{"formula": "RuH(PF₃)₂ adsorbed on the (100) facet of RuAl with Al as the terminating layer", "xc": "rev-vdW-DF2", "Bader charge on the adsorbate (net) [e]": -2.32, "ΔΦ_ads at an area of 1.07 nm² per adsorbate [eV]": 1.78, "highest harmonic wavenumber of the adsorbate [cm⁻¹]": 1443}
{"formula": "low-density amorphous InGaZnO₄ (5.24 g/cm³)", "case": "O atom (bonded to 2 In and 1 Zn; to 2 In, 1 Ga and 1 Zn without the defect; 3.63 Å from the defect) at an O vacancy holding one H (charge -1; as H on metal; the missing O was bonded to 2 Ga and 1 Zn; nearest metals Zn at 1.5 Å, Ga at 1.7 Å, Ga at 2.1 Å, In at 3.3 Å and In at 3.8 Å)", "xc": "r2SCAN meta-GGA", "remark": "not checked against measurements; a learned potential made the glass; metals trap two of the electrons, and in HSE06 such forms are almost never as stable as charge +1; without the cell's charged background, about 0.2 eV higher per unit of positive charge; with the core hole its sign may differ", "O 1s binding energy shift without final-state effects, relative to the O average in the defect-free film [eV]": -0.71, "initial-state contribution to the O 1s binding energy shift, referenced to the same atom with no defect present [eV]": -0.73}